## PbCd3S4 (space group R3m)
r2SCAN meta-GGA results
volume: 27.6 Å³/atom

## MgZnGe2O6 (space group R3, no. 146)
DFT (PBE) results
volume: 10.2 Å³/atom

## Lu4La2Mn23 (space group Imm2, no. 44)
DFT (PBE) results
net magnetic moment: 0.42 μB/atom

## TaSnS3Se (space group P3m1, no. 156)
r2SCAN meta-GGA results
computed band gap: 0.00 eV

## CsLi3O2 (space group P-3m1, no. 164)
PET-MAD-S 1.6 (machine-learned potential) results
volume: 20.6 Å³/atom

## TaNbN (space group Cm, no. 8), uniaxial strain ε = -0.8% along [100]
MACE-MPA-0 (machine-learned potential) results
volume: 13.7 Å³/atom

## VMnP (space group P4/nmm), +1% biaxial strain in the (110) plane
MACE-MPA-0 (machine-learned potential) results
volume: 12.0 Å³/atom

## YBaCuFeO5 (space group P4mm), +3% uniaxial strain along [001]
MACE-MPA-0 (machine-learned potential) results
remark: doubtful: it relaxed to a cell whose proportions differ from the given one's by over 8%
energy relative to the unstrained cell: 3.183 meV/atom
uniaxial stress, positive in tension: 2.466 GPa

## Sr2CaTi2O7 (space group I4mm, no. 107), under biaxial strain of +1.5% in the (100) plane
DFT (PBE) results
mean electron effective mass: 0.62 m_e

## WMoO4 (space group Cmmm), -0.75% uniaxial strain along [010]
DFT (PBE) results
longest distance from W to its first shell of neighbours: 2.034 Å
mean transverse strain: 0.125 %

## Co4NiSn10 (space group I4/mmm)
SevenNet-l3i5 (machine-learned potential) results
shear modulus (Hill average): 24.12 GPa
Young's modulus (Hill average): 65.52 GPa
elastic constant C11: 107.9 GPa
elastic constant C12: 71.13 GPa
elastic constant C13: 52.12 GPa
elastic constant C33: 125.9 GPa

## CoRuCu4 (space group R-3m)
MACE-MPA-0 (machine-learned potential) results
remark: without LO-TO splitting
highest zone-center phonon frequency: 232 cm-1

## MgAl3B8 (space group Pmmm, no. 47)
DFT (PBEsol) results
lowest optical phonon at the zone centre (negative if imaginary): 223.8 cm⁻¹

## GeHf3O8 (space group C2, no. 5)
WC results
computed smallest direct gap: 5.054 eV

## Rb3BrI2 (space group P-3m1)
MACE-MPA-0 (machine-learned potential) results
elastic constant C44: 7.04 GPa
Poisson's ratio (Hill average): 0.295
longitudinal speed of sound in a polycrystal: 2.248 km/s
transverse speed of sound in a polycrystal: 1.212 km/s
elastic Debye temperature: 110.4 K

## MgZnO2 (space group P-4m2, no. 115), under biaxial strain of -0.5% in the (001) plane
DFT (PBE) results
volume: 12.2 Å³/atom